At the r2SCAN meta-GGA level, an O atom (bonded to 2 Ga and 2 Zn; 2.82 Å from the defect) at an O vacancy (charge +2; the missing O was bonded to 1 Ga and 2 Zn; nearest metals Ga at 2.0 Å, Zn at 2.1 Å, Zn at 2.7 Å, Ga at 3.1 Å and Ga at 3.1 Å) in a-InGaZnO$_{4}$ (cooling rate 3 K/ps) (remark: not checked against measurements; a learned potential made the glass; the structure isn't a minimum in HSE06; includes a lasting rearrangement of the glass; without the cell's charged background, about 0.2 eV higher per unit of positive charge; with the core hole its sign may differ) shows an initial-state O 1s binding-energy shift (relative to its element's mean in the defect-free film) of -0.03 eV and an initial-state O 1s binding-energy shift (relative to the same atom without the defect) of -0.18 eV.